DFT results

Calculations on BiAlTeO6 in P-31c with r2SCAN shifted to the HSE06 gap + SOC yield an onset of direct absorption at 1 per μm of 3.59 eV, a calculated onset above band gap of 0.24 eV, an onset of direct absorption at 10 per μm of 3.99 eV, a direct absorption at 589 nm of 0.00 per μm and an efficiency of an ideal solar cell 0.5 μm thick by direct absorption of 0.8 %.